Simulation summary

Au₂Mg₃Ru in P4/mmm, #123 by PET-OMat-S (machine-learned potential) (remark: without LO-TO splitting) => top zone-centre optical mode 320 cm^-1
CuGaIrZn in I4̄m2, #119, biaxial ε∥ = +1.2%, (001) plane by GGA-PBEsol => average DOS within approximately ±0.2 eV of the Fermi level 0.319 states/eV per atom, mean Fermi velocity ⟨vF⟩ 7.204 10⁵ m/s, total energy per atom referenced to zero strain 1.450 meV atom⁻¹, mean in-plane stress σ∥ (positive = tensile) 1.631 GPa